Compound; Symmetry; System; Theory; Remark; Result
AgCo2GaF8; Cmmm; neutral H interstitial, 24-atom cell, from the pure elements; LDA; "not the ground state; doubtful: it includes the strain energy of another functional's geometry"; defect formation enthalpy ΔH_f -0.41 eV
Mo2S2SeTe; P-6m2; -; HSE03; -; "theoretical largest eigenvalue gap in the neighborhood of the Fermi level 0.470 eV; theoretical ε(lowest unoccupied) − ε(highest occupied) 0.470 eV"
Hf2TaAlC3; R3m; neutral hafnium monovacancy (site 2 of 2), 28 atoms per supercell, pure elements as reference; HSE06; doubtful: it includes the strain energy of another functional's geometry; defect formation enthalpy ΔH_f 8.10 eV
Sc2N; I4_1/amd; (0 0 1) facet, 9.5 Å thin film; SCAN+rVV10; doubtful: it includes the strain energy of another functional's geometry; surface energy σ 1.46 J/m²
2H-tin(IV) sulfide; -; tantalum dopant on a tin site, 1 of 9 replaced; optB88-vdW; -; theoretical ε(lowest unoccupied) − ε(highest occupied) 0.000 eV
TiNb3B4; Pmm2; -; LDA; -; density of states N(E) averaged over approximately E_F ± 0.4 eV 0.301 states/eV per atom
Al2AsSb; R-3m; -; HSE06; doubtful: it includes the strain energy of another functional's geometry; formation energy -0.13 eV/atom
Ti4GaC2S; P-6m2; germanium dopant on a gallium site, 1 of 4 replaced; r2SCAN; -; density of states N(E) averaged over approximately E_F ± 0.4 eV 0.314 states/eV per atom
Cd2STe; Pmn21; (100) surface, 6.5 Å film; r2SCAN+D3(BJ); -; surface energy σ 0.46 J/m²
YAu2Ga2; P4/nmm; (1 0 0) facet, 8.5 Å thin film; PBEsol; doubtful: the cells may differ in a second way, such as a distortion that only some of them made, so their differences needn't come from the stated change; work function 4.07 eV
Cd6ZnS7; I-4m2; neutral sulfur monovacancy (site 1 of 4), 28 atoms per supercell, pure elements as reference; MACE-MPA-0 (machine-learned potential); -; defect formation enthalpy ΔH_f 2.48 eV
Hf6C3N2O; P-1; neutral nitrogen monovacancy, calculated in a cell of 36 atoms; PBEsol; -; density of states N(E) averaged over approximately E_F ± 0.4 eV 0.248 states/eV per atom
VNb2TaO8; P2/m; scandium dopant on a niobium site, 1 of 4 replaced; r2SCAN+rVV10; doubtful: it includes the strain energy of another functional's geometry; substitution energy E_sub -3.47 eV
Mg3Sc3Pd2Au; P-62m; (10-10) facet, 6.2 Å thin film; TM; -; density of states N(E) averaged over approximately E_F ± 0.2 eV 0.919 states/eV per atom
Y7Sc7Te2Se12; P1; closely spaced dopants; r2SCAN; -; density of states N(E) averaged over approximately E_F ± 0.4 eV 0.559 states/eV per atom
Ba3Ag8; Immm; -; r2SCAN; -; "a 4.528 Å; b-axis lattice constant 4.743 Å; c-axis lattice parameter 28.44 Å"